First-principles data

GGA-PBEsol gives HgMgSeTe [Pmm2] a Debye temperature (elastic) of 161.6 K.